Computed values

| Compound | System | Theory | Remark | Solution energy (taking up bixbyite Sm2O3 and giving off monoclinic HfO2) [eV per Sm] | Change on doping in the vacuum-level step (face near the dopants minus far face) [eV] |
|---|---|---|---|---|---|
| a free-standing (-111) film of 6 cation layers cut from monoclinic (P21/c) HfO2 | bare, doped with 2 Sm for Hf and 1 O vacancy per 44 Å² cell, dopants in the outermost cation layer | PBEsol on r2SCAN+rVV10 geometries | not checked against measurements | -0.458 | -1.25 |